First-principles data

[r²SCAN] MgCd₂STe₂ (No. 8), vanadium at the cadmium position (site 3 of 4), sublattice concentration 1/12: net spin magnetic moment per cell = 3 Bohr magnetons, maximum local spin moment = 2.646 Bohr magnetons
[r2SCAN+rVV10] β-InSe, rhodium at the selenium position, sublattice concentration 1/16 (remark: doubtful: the moment doesn't fit the electron count, so bands are partly filled on this k-mesh): net spin magnetic moment per cell = 0.556 Bohr magnetons, maximum local spin moment = 0.071 Bohr magnetons
[N12] Na₅CuO₂Te (No. 123), antimony at the tellurium position, sublattice concentration 1/4 (remark: doubtful): net spin magnetic moment per cell = 0.333 Bohr magnetons, maximum local spin moment = 0.088 Bohr magnetons
[r2SCAN+D3(BJ)] InGa₄NAs₄ (No. 8), neutral gallium vacancy (site 3 of 4), 30-atom host supercell (remark: doubtful: the moment doesn't fit the electron count, so bands are partly filled on this k-mesh): net spin magnetic moment per cell = 0.524 Bohr magnetons, maximum local spin moment = 0.082 Bohr magnetons